Computed values

According to DFT (PBEsol), Na₂MgSe₂ (space group Ibam, no. 72) (remark: doubtful) has a hole mass (harmonic mean over directions) of 0.562 m_e.